Simulation summary

- gaseous CrOCl, name: chlorooxochromium: r2SCAN-D4//ωB97X-D3(BJ) (remark: not checked against measurements; a ground state's spin is unsure) adiabatic IE 9.16 eV
- column-ordered wurtzite AlN with dopants occupying complete c-axis columns (Mg on 12.5% and Hf on 12.5% of all cation sites), Al36Mg6Hf6N48 supercell, zero stress, monodomain: hybrid DFT (HSE06) (remark: the same calculation in r2SCAN+rVV10 missed its lab check) d33 10.6 pm/V, d31 -4.0 pm/V, d15 -2.5 pm/V, effective d33,f of a film clamped by its substrate, along c 7.23 pm/V
- gas-phase reaction SiF3(O2CH) → SiF3 + O2CH: r2SCAN-D4//PBE0-D3(BJ) (remark: not checked against measurements) bond strength as the dissociation enthalpy at T = 298 K 472.5 kJ/mol
- gas-phase reaction IrCl4 → IrCl3 + Cl: PBE0-D3(BJ) (remark: not checked against measurements; a ground state's spin is unsure) bond strength as the dissociation enthalpy at T = 298 K 237.3 kJ/mol, reaction entropy ΔS_r (298 K, 1 bar) 140 J/(mol K)
- ruthenium interstitial in amorphous Hf2Si2O5N2, charge state 0, ground-state site in each structural model, averaged over models: HSE06 on r2SCAN geometries (remark: not checked against measurements; a learned potential made the glass) solution energy relative to a free ruthenium atom -2.83 eV
- CH3CH(CH3)NCHCH3* on Ni/Si-terminated NiSi(111): r2SCAN+rVV10//rev-vdW-DF2 (remark: the same calculation in rev-vdW-DF2 missed its lab check) adsorption energy ΔE_ads (exothermic negative) -2.48 eV, formation energy E_f with respect to gaseous CH4, NH3 and H2 2.64 eV
- a free-standing (100) film of 6 cation layers cut from antipolar orthorhombic (Pbca) ZrO2, indexed on a 10.1 × 5.3 × 5.1 Å cell, with 1 H2O taken up on each face per 27 Å² cell: LDA on r2SCAN+rVV10 geometries (remark: the same calculation in r2SCAN+rVV10 missed its lab check) surface energy γ (mean of both faces, relative to the crystal and free H2O at 0 K) 0.68 J m-2, ΔE per adsorbed H2O with respect to the clean film (negative when adsorption is favored) -2.127 eV
- the gas-phase reaction Rh(C5Me5)(CO)2 → Rh(CO)2 + C5Me5: a collision-limit estimate on ωB97M-V//PBE0-D3(BJ) (remark: not checked against measurements; unsure, as CCSD(T) disagrees) log10 of the upper limit to the high-pressure-limit rate constant (s⁻¹) at 200 °C -17.9, log10 of the upper limit to the high-pressure-limit rate constant (s⁻¹) at 300 °C -11.1, log10 of the upper limit to the high-pressure-limit rate constant (s⁻¹) at 400 °C -6.3
- C2H5* dissociation to C2H4* + H* at the (111) surface of rhodium: harmonic transition-state theory on RPBE//rev-vdW-DF2 log10 k_fwd (s⁻¹) at 200 °C 8.0, log10 k_fwd (s⁻¹) at 300 °C 8.8, log10 k_fwd (s⁻¹) at 400 °C 9.4, log10 of the reverse reaction rate per site in s⁻¹ at unit coverages and 300 °C 6.5
- dissociative electron capture by MoCl4(NH2) in the gas phase giving MoCl4 + NH2⁻: r2SCAN-D4//ωB97X-D3(BJ) (remark: not checked against measurements) 0 K thermochemical threshold energy 1.67 eV
- amorphous HfO2 with 6.7 OH per nm², carrying the product of Ru(tmm)(CO)3 → Ru(tmm)(CO)2* + CO, H2 adsorbed, 1.19 nm² periodic slab model: r2SCAN+rVV10 (remark: not checked against measurements; one patch of a glass that a learned potential made) adsorption energy for molecular (undissociated) adsorption, negative if favourable -0.13 eV
- SnO2 (P42/mnm) with F on 3.12% of the O sites (1.7×10²¹ cm⁻³), periodic array of neutral dopants, at the undoped r2SCAN lattice, no spin-orbit coupling: LAK on r2SCAN geometries (remark: not checked against measurements) penetration of the Fermi level into the rigid conduction band of the undoped host filled with as many electrons 1.537 eV, DOS at the Fermi level in the rigid-band approximation (undoped host, same electron density) 2.3e+21 per eV per cm³
- hexagonal BN, boron–nitrogen divacancy (V(B)–V(N)), 0 charge state, lattice parameters fixed at experimental values: DFT (r2SCAN) N Bader charge averaged over 2 atoms located 1.8 Å from the center of the defect -1.48 e, B Bader charge averaged over 2 atoms located 1.8 Å from the center of the defect 1.48 e, B Bader charge averaged over 2 atoms located 2.3 Å from the center of the defect 2.18 e, N Bader charge averaged over 2 atoms located 2.3 Å from the center of the defect -2.20 e, N Bader charge averaged over 2 atoms located 3.2 Å from the center of the defect -2.23 e, B Bader charge averaged over 2 atoms located 3.2 Å from the center of the defect 2.21 e
- amorphous InGaZnO4 quenched at 270 K/ps, O atom (neighbours Ga at 1.86 Å (which has 4 O), Ga at 1.93 Å (3 O), Zn at 2.06 Å (5 O), In at 2.51 Å (5 O); 2.58 Å from the defect) at an O vacancy holding one H (charge +1; as H on metal; the missing O was bonded to 2 In, 1 Ga and 1 Zn; nearest metals Ga at 1.8 Å, Zn at 2.2 Å, In at 2.6 Å, In at 2.8 Å and Ga at 3.3 Å): HSE06 on r2SCAN geometries (remark: such values missed their lab check; a learned potential made the glass) ¹⁷O quadrupole coupling constant (C_Q) 2.99 MHz, η_Q 0.54
- Re(0001) with 8.6 O per nm² on its terrace, etch step *ReO2 + *O → ReO3(g) (the Re is an adatom, and takes O from the terrace), 1.05 nm² cell: r2SCAN+rVV10 r(Re-O) at the TS, bond formed 2.40 Å, Re–O distance at the saddle point, shorter of two bonds broken by the reaction 2.06 Å, Re-O distance at the transition state, a bond that the reaction breaks, longer of two 2.13 Å, lower-bound estimate of the imaginary harmonic frequency at the transition state 122 cm-1
- single Zn adatom on a defect-free, free-standing h-BN monolayer: HSE06+rVV10 on r2SCAN+rVV10 geometries (remark: not checked against measurements) penetration barrier through the sheet from the landing site 7.90 eV
- wurtzite GaN (space group P6_3mc, No. 186), lead replacing gallium, M_tot = 1 μ_B at q = 0, M_tot = 0 μ_B at q = -1: DD-r2SCAN (remark: such values missed their lab check) vertical excitation energy from the defect level to the CBM, initial charge state -1 1.05 eV, classical (Franck-Condon) emission energy for radiative hole capture at charge -1 2.64 eV
- wurtzite AlN, beryllium–vacancy complex (Be(Al)–V(Al)), total magnetization (μB): 1 for q = +1, 0 for q = 0, metastable minimum for q = +1: hybrid DFT (HSE06) (remark: the same atoms are lower as another defect; may be a broken-symmetry spin state; the spin is unsure; from an extrapolated curve; such values missed their lab check) Franck–Condon energy E_FC in final charge state +1, from the ground-state geometry of initial charge state 0 0.96 eV, HR factor, q = +1, starting at the q = 0 geometry 18
- ethylenediamine-assisted hydrolysis of the Si–O bond in Si(OH)3-OSi(OH)3 (SiO2 cluster model) in aqueous solution, 3 additional explicit water molecules, 1 M etchant, associative mechanism: ωB97M-V/SMD//B3LYP-D4 (remark: this method missed its lab check; the change with temperature is unreliable) Δ‡G at 80 °C (greatest increase from the reactants or any preceding local minimum) 53.2 kJ/mol, base-10 logarithm of the per-bond Eyring rate in s⁻¹ at 80 °C and an etchant concentration of 1 mol L⁻¹ 5.0
- Ta2O5 (amorphous) contacted on both sides by TiN(001), O atom (bonded to 3 Ta at 1.97 to 2.75 Å and 1 Ti at 2.07 Å; 2.1 Å into the amorphous Ta2O5 from the electrode's outer plane) in a stack: LAK ΔSCF on r2SCAN geometries (remark: atoms' shifts narrowly missed their lab check; one small model of the interface; the shift's zero is unsure by a few tenths of an eV) O 1s core-level shift with respect to the mean binding energy in a-Ta2O5 3–5.5 Å from the metal -0.34 eV
- initially bare Ge(100), with buckled dimers (p(2×2)), after adsorbing 3.1 Cl per nm², reaction HCl(g) → Cl(surface) + 1/2 H2(g), 1.28 nm² cell: HSE06//r2SCAN+rVV10 (remark: r2SCAN+rVV10 missed its lab check on metals) average reaction energy from zero to this coverage -1.10 eV
- AlB2-type TaB2 (space group P6/mmm), r2SCAN structure: DFT (PBEsol) resistivity–mean free path product for transport along a, constant-λ approximation 5.85 ×10⁻¹⁶ Ω m², c-axis ρ₀λ figure of merit in the constant-mean-free-path approximation 5.64 ×10⁻¹⁶ Ω m², ρ×λ figure of merit (constant mean free path, from the isotropic average of the conductivity tensor) 5.78 ×10⁻¹⁶ Ω m²
- bare Cu(111), RuO4 adsorbed on a full inhibitor layer of 1,3-dimethylimidazol-2-ylidene (bound by IMe → C5H7N2* + ½ H2; 3.4 per nm²), 1.48 nm² cell: r2SCAN+rVV10 (remark: the inhibitors move aside, over an unknown barrier) shortest distance from the molecule's O to the surface's Cu 1.95 Å, elevation of the precursor's Ru above the highest non-hydrogen atom of the undisturbed layer -1.9 Å, net Bader charge of the adsorbed molecule -2.22 e
- B at the coincidence interface of Mo(110) with N-terminated WC-type TaN(0001), one solute atom per 1.05 nm², matched at 15:14 surface cells, rotated by 0.4°, TaN strained by 1.4% and -0.7%: RPBE (remark: not checked against measurements; an idealized interface, with no sites tried inside the TaN) lowest segregation energy, referenced to an interstitial site in bulk Mo (negative values favour segregation) -1.81 eV
- NiAl(110) (clean surface), surface Ni atom (bonded to 6 Al and 4 Ni, and to W of the adsorbate; 0.2 Å below the adsorbate-free surface's top heavy atom) beside intact adsorbed WCl5, θ = 1.08 nm⁻²: r2SCAN ΔSCF on r2SCAN+rVV10 geometries (remark: its lab check passed, but had no case like this; may include a change of magnetic state) Fermi-referenced Ni 2p3/2 XPS binding energy calibrated to a single measured peak 853.16 eV, binding energy offset of the nickel 2p3/2 photoemission peak from the substrate's own peak 0.29 eV, screening component of the substrate-referenced nickel 2p3/2 binding-energy shift -0.14 eV
- the gas-phase addition RuOF4 + NH3 → Ru(NH2)(OH)F4: r2SCAN-D4//ωB97X-D3(BJ) (remark: not checked against measurements; spin-contaminated) activation enthalpy at 298 K relative to the separated reactants on the singlet surface 92.4 kJ/mol
- the reaction MoO2I2(g) + 3/2 Si2H6(g) → Mo(s) + SiI2(g) + 2 SiO(g) + 9/2 H2(g): optB88-vdW//rev-vdW-DF2 (remark: this method missed its lab check, putting depositions too far uphill) reaction energy from total electronic energies 3.04 eV, reaction Gibbs energy at 200 °C with all gaseous species at partial pressures of 1 bar -0.16 eV, reaction Gibbs energy at 300 °C with all gaseous species at partial pressures of 1 bar -0.77 eV, reaction Gibbs energy at 400 °C with all gaseous species at partial pressures of 1 bar -1.38 eV
- α-Al2O3, arsenic replacing aluminum, charge -1, spin 1/2, about C3 symmetry, nucleus: Al with 6 O at 1.85 to 1.99 Å, 4.63 Å from the atom with the most spin, mean of 3 alike: DD-PBE0 on HSE06 geometries (remark: the isotropic part lacks core polarization) isotropic hyperfine parameter a for ²⁷Al 2.68 MHz, axial part b of the aluminum-27 hyperfine interaction (A∥ = A_iso + 2b) 0.39 MHz
- breaking of the zinc–oxygen bond by aqueous OH⁻ in the Zn(OH)(H2O)2–OSn(OH)3 cluster model of indium, gallium, zinc or tin oxide (for example IGZO or ITO), hydrolysis reaction, 3 additional explicit waters, etchant concentration 1 mol/L: r2SCAN-D4/SMD//B3LYP-D4 (remark: this method missed its lab check; includes the metal's uptake of water; the metal may hold too few waters; forms with a further bridge, which can be much lower, were left out) Gibbs energy change ΔG for forming the prereaction complex from the separated reactants at 25 °C -132.2 kJ/mol, G(TS) − ΣG(isolated reactants) for Zn–O bond cleavage at 25 °C -73.9 kJ/mol, G(product complex) − G(separated reactants) at 25 °C -86.7 kJ/mol
- dissociative electron attachment to gas-phase IrCl2(NH2) yielding IrCl(NH2)⁻ + Cl: ωB97M-V//ωB97X-D3(BJ) (remark: not checked against measurements) 0 K thermochemical threshold energy 0.81 eV
- loss of neutral Ca(O2CH) on electron ionization of gaseous Ca(O2CH)2 to leave a rearranged O2CH⁺ cation and 2 free electrons: PBE0-D3(BJ)//ωB97X-D3(BJ) (remark: not checked against measurements) 0 K thermochemical threshold energy 13.22 eV
- wurtzite ZnO in which Li replaces 8.33% of the cations and 4.17% of the O sites are left vacant for charge compensation, cell and ions relaxed to zero stress, single Zn44Li4O46 SQS cell: r2SCAN+rVV10 (remark: not checked against measurements) ε_11^S (static, ⊥ c) 8.32, static dielectric constant parallel to c at constant strain, ε_∥^S 9.19